LAK on r2SCAN geometries predicts that a metal with a share of the trapped electrons at an O vacancy (charge 0) in amorphous multicomponent oxide with In, Ga and Zn cations in a mole ratio of 1:1:2 (remark: such values missed their lab check; a learned potential made the glass; some sites include a lasting rearrangement of the glass) has a mean absolute ⁷¹Ga quadrupolar coupling constant C_Q over 22 sites where that atom is Ga of 19.5 MHz, a lowest absolute value of e²qQ/h (C_Q) for ⁷¹Ga among 22 such sites occupied by gallium of 7.6 MHz, a maximum absolute ⁷¹Ga quadrupolar coupling constant C_Q among 22 sites where that atom is Ga of 54.3 MHz and a 1σ width of the distribution of ⁷¹Ga quadrupolar coupling magnitudes C_Q over 22 sites where that atom is gallium of 9.8 MHz. HSE06 hybrid DFT gives interstitial H in amorphous In-Ga-Sn-Zn oxide (In:Ga:Sn:Zn = 2:1:1:2) (mean over 5 sites with 1 In + 1 Sn + 1 Zn around the hydroxyl's O) (remark: a learned potential made the glass; not checked against measurements) a minimum one-hop energy barrier, proton to another O atom, q = +1 of 0.79 eV. LAK on r2SCAN geometries gives a Ga atom (bonded to 5 O at 1.86 to 2.04 Å) in non-crystalline Ga-Zn oxide of metal composition Ga:Zn = 1:1 (defect-free, melt-quenched sample 7) (remark: such values missed their lab check; a learned potential made the glass) a ⁷¹Ga quadrupole coupling constant (C_Q) of -11.9 MHz. HSE06 hybrid DFT predicts that the complex formed by a Mg substitutional on Zr and a Ge substitutional on Zr (MgZr–GeZr) in m-zirconia (charge -1, spin 1/2, about C1 symmetry, nucleus: Ge with 6 O at 1.85 to 2.04 Å, part of the defect, 1.85 Å from the atom with the most spin) (remark: this charge is never the stable one; the isotropic part lacks core polarization) has an isotropic hyperfine coupling A_iso of the ⁷³Ge nucleus of 8.84 MHz and a ⁷³Ge dipolar hyperfine constant T (A∥ = a_iso + 2T) of 0.24 MHz. ωB97M-V//ωB97X-D3(BJ) predicts that the gas-phase ligand exchange Ti(N(CH3)2)3Cp + AlCl3 → Ti(N(CH3)2)3Cl + AlCpCl2 (remark: not checked against measurements) has an enthalpy of reaction at 298 K of -0.5 kJ mol⁻¹, a reaction Gibbs energy Δ_rG at 100 °C and 1 bar of -11.8 kJ mol⁻¹, a reaction Gibbs energy Δ_rG at 200 °C and 1 bar of -14.4 kJ mol⁻¹, a reaction Gibbs energy Δ_rG at 300 °C and 1 bar of -16.9 kJ mol⁻¹ and a reaction Gibbs energy Δ_rG at 400 °C and 1 bar of -19.4 kJ mol⁻¹. HSE06 ΔSCF on r2SCAN geometries gives the complex formed by a Te substitutional and a Pt substitutional (TeSi–PtSi) in diamond cubic silicon (Fd-3m) (charge 0, atom: Si with 1 Pt at 2.31 Å and 3 Si at 2.32 to 2.33 Å, 2.3 Å from the defect) (remark: such values missed their lab check; the ground state's spin is unsure; one k-point can split like atoms by about 0.3 eV; the frozen core may make Si's shifts 10 to 20% too large) a Si 2p BE shift vs. pristine crystal of -0.79 eV. rev-vdW-DF2 gives Al(CH3CH(CH2)CH3)2(acac) adsorbed on Al/Cu-terminated θ-CuAl2(101) (acac: acetylacetonate) a ZPE change on adsorption of -0.02 eV, a net charge of the adsorbed species by Bader analysis of -1.41 e, a ΔΦ upon adsorption (1 adsorbate per 1.88 nm²) of -0.23 eV and an upper end of the adsorbate's harmonic vibrational spectrum of 3053 cm^-1. r2SCAN+rVV10 predicts that the band of the umbrella of CH3 bonded to Si (3 modes per cell) at the reacting site before the step O-SiMe3* + Si2Cl6 → O-Si(SiCl3)Cl2* + SiMe3Cl (earlier: SiMe3(NMe2) binds at O-H and loses NMe2 as HNMe2; SiCl3 = trichlorosilyl) on α-cristobalite SiO2(101) with a single-silanol density of 4.9 nm⁻² (1.6 nm² supercell) (remark: not checked against measurements) has an IR band intensity per simulation cell (electric field along the surface normal) of 19 km/mol. ωB97M-V//ωB97X-D3(BJ) predicts that the gas-phase dissociative electron attachment e⁻ + BMe2(dmp) → BMe2 + dmp⁻ (dmp: 3-dimethylaminopropyl) (remark: not checked against measurements) has a thermodynamic threshold (T = 0 K) of 4.94 eV. rev-vdW-DF2 predicts that bromine-assisted abstraction HCOOH* + Br* → HCOO* + HBr* on Mo(321) precovered with 6.3 Br per nm² (1.11 nm² surface supercell) (remark: this method missed its lab check on clean surfaces' barriers; the layer rearranges into a higher form than its reference, and a lower one may exist) has an activation energy relative to the separately adsorbed reactants of 1.20 eV and an E_a of the reverse step, with the products adsorbed apart as the reference of 0.18 eV. r2SCAN on HSE06 geometries gives the complex formed by an O-site vacancy and an Al substitutional on La (VO–AlLa) in hexagonal lanthanum oxide (charge -1, spin 1/2, on the O site with 4 La at a mean 2.39 Å, about Cs symmetry, nucleus: O with 4 La at 2.33 to 2.43 Å, 2.43 Å from the atom with the most spin, mean of 2 alike) (remark: in a test radical the isotropic part was over 25% off the all-electron value) an isotropic ¹⁷O HFCC of -4.44 MHz and an anisotropic part b of the ¹⁷O hyperfine interaction (A∥ = a_iso + 2b) of -3.90 MHz. r2SCAN molecular dynamics predicts that the Ga PKA in gallium antimonide (F-43m) (144-atom simulation box at 0 K, one trajectory at recoil energy 15.7 eV, 4 bonded Sb neighbours, knock-on along [-1 -0.72 0.65] at 11° to the direction towards one of them, Sb atom 2.6 Å forward along the recoil axis and 0.5 Å off it) (remark: the pseudopotentials are a few % off in the closest collision) has a time of maximum potential energy of 236.8 fs, a PKA displacement at the potential energy maximum of 2.13 angstrom, a minimum Ga–Ga distance reached in the cell of 2.13 angstrom, a shortest Ga-Sb interatomic distance in the supercell during the trajectory of 1.74 angstrom and a minimum Sb–Sb distance reached in the cell of 2.52 angstrom. TASK gives H interstitial near the Si3N4–Si(111) interface (0.3 Å into the Si from interface 1, bonded to 1 N at charge +1, bonded to 1 Si at charge -1) (remark: one site in one model; shallow levels aren't counted; its depth differs with its charge) a thermodynamically stable charge state across the entire band gap of Si of 1 e. HSE06 hybrid DFT gives interstitial oxygen near the interfaces of SiO2 on the polar basal faces of 4H-SiC (0.6 Å into the amorphous SiO2 from interface 2, the C face, (000-1), of 4H-SiC against SiO2, bonded to 1 C + 2 Si at charge +2, bonded to 2 Si at charge -2) (remark: one site in one model) a net spin magnetic moment in charge state -2 of 0.00 μ_B, a nearest-neighbour distance of the O atom (O–Si), q = -2 of 1.601 angstrom and an atomic charge of O in the intrinsic atomic orbital basis, charge state -2 of -0.94 e. HSE06+D3(BJ)//r2SCAN+rVV10 gives monolayer WSe2 under 1.5% of biaxial tension (remark: a thin slab's edges, which may be those of its other face) a valence band maximum relative to the vacuum level of -5.54 eV and a conduction band minimum relative to the vacuum level of -3.71 eV. r2SCAN meta-GGA gives interstitial Li at the core of the pure-edge Lomer dislocation with P core atoms in gallium phosphide (F-43m) (Burgers vector 1/2⟨110⟩, line along ⟨110⟩, glide plane (001), core structure: 5/7 ring, one defect per 15.4 Å of line) (remark: not checked against measurements; includes the potential of a charged line, which depends on the cell; the crystal between the cell's cores is strongly sheared) a Fermi level above the bulk VBM at which the defect at the core changes between charge states +1 and -1 of 0.77 eV. rev-vdW-DF2 predicts that SiH3OC(CH3)(CHC(CH3)(O))* → SiH3* + acac* on Ir(100) (acac: acetylacetonate) (remark: this method missed its lab check; a lower, chelated state may have been missed; the path may rise further; it probably has a faster way to split; only an estimate, as no saddle converged; a reactant or product has no intact minimum; further bonds break past the saddle) has a reaction barrier measured from the adsorbed reactant of 0.09 eV. harmonic transition-state theory on r2SCAN+rVV10//rev-vdW-DF2 gives the reaction MoO2Br2* → MoO2Br* + Br* on Si-terminated tetragonal MoSi2(112) precovered with 6.5 Br per nm² (1.24 nm² cell) (remark: the same calculation in rev-vdW-DF2 missed its lab check on clean surfaces' barriers; the surface itself rearranges; it may split as it lands; the layer has a lower arrangement that the search missed; no saddle, and the path may rise further; may be too fast, as any rise to the separated fragments isn't counted) a log₁₀ of the forward rate constant k_f (s⁻¹) at 200 °C of 3.5, a log₁₀ of the forward rate constant k_f (s⁻¹) at 300 °C of 5.1 and a log₁₀ of the forward rate constant k_f (s⁻¹) at 400 °C of 6.2. r2SCAN molecular dynamics predicts that the recoil ejection of Al from the surface of (110) surface of aluminum, initially bare, with 6.7 bromine atoms added per square nanometer (kick along the outward normal to the Al atom, which has 7 Al-Al and 2 Al-Br bonds to the surface and lies 2.24 Å below the highest atom, 0.90 nm² cell at 0 K, one trajectory after a recoil of 9.541 eV, the departing fragment being the kicked atoms with any ligands that hung on them, less any that have broken away) has an out-of-plane kinetic energy of the departing fragment at 239.16 fs of 0.75 eV and an out-of-plane kinetic energy of the departing fragment at 256.16 fs of 1.21 eV. PBEsol on HSE06 geometries gives W on Hf's site next to interstitial H in HfZrO4 (Pc) (polar orthorhombic phase, Hf and Zr in alternate (001) planes, charge -1, spin 1, about C1 symmetry, nucleus: O with 2 Zr at 2.01 to 2.14 Å, 1 W at 2.05 Å and 1 H at 2.30 Å, 2.05 Å from the atom with the most spin) (remark: the sign means little, as η is near 1) an e²qQ/h for ¹⁷O of 2.16 MHz. r2SCAN meta-GGA gives a Be substitutional on N (BeN) in Ta4N5 (I4/m) (lowest-energy inequivalent site) a net Bader charge of beryllium of 1.48 e, a local magnetic moment on Be of 0 μ_B, a relaxation volume ΔV_rel of -0.2 Å³ and a d_min(Be-N) of 1.69 angstrom. PBE0-D3(BJ)/SMD//B3LYP-D4 predicts that aqueous Y-O scission with HCl as the etching species (Y(OH)2(H2O)-OY(OH)2(H2O) cluster for Y2O3) (microsolvated by 3 additional waters, etchant at 1 mol L⁻¹ with its components already associated, alternative to the lowest-energy path found, new group first adds to the metal) (remark: this method missed its lab check; the metal has fewer neighbors than in many solids, so may react far more easily than its film; the metal may hold too few waters; ωB97M-V's barriers on metals are below measured ones; forms with a further bridge, which can be much lower, were left out) has a ΔG‡ at 25 °C (maximum rise in G from the reactants or any prior minimum) of 50.1 kJ mol⁻¹. TASK predicts that V_As near the Al2O3/As-terminated GaAs(001) interface (3.6 Å into the GaAs from interface 1, the upper As-terminated (001) face of GaAs against Al2O3, at a site bonded to 4 Ga) (remark: one site in one model; the defect moves or rebonds away from this site; not converged with the cell's size; the same calculation in HSE06 missed its lab check) has a thermodynamic charge transition level ε(-1/-3) referenced to the GaAs valence band maximum of 0.99 eV. RPBE//rev-vdW-DF2 predicts that the bond-breaking step HCOOH* → CHOH* + oxygen adatom on ruthenium (10-15) with a preadsorbed CO density of 8.9 nm⁻² (1.35 nm² surface supercell) (remark: the barrier may be too high, as the path starts above the reactants' lowest state; the layer rearranges into a higher form than its reference, and a lower one may exist; the search may have missed a lower arrangement of the layer) has a transition-state energy relative to the gas-phase reactant of 2.15 eV and a ΔΔE_TS (covered − clean, each vs. gas phase) of 1.80 eV.